At the GGA-PBEsol level, BaO₆SnSrTi (space group F4̄3m, cubic) shows a compression modulus of 168 GPa. According to GGA-PBEsol, Ag6Cu3AlIn2 (space group C2/m) has a compression modulus of 117 GPa. At the PET-MAD-S 1.6 (machine-learned potential) level, RhPtPd2Ga2 (space group Pmc21) shows a compression modulus of 170 GPa. According to rigid-ion Morse (force field), GeO₈Zn₆ (space group Fm3̄m, cubic) has a compression modulus of 163 GPa.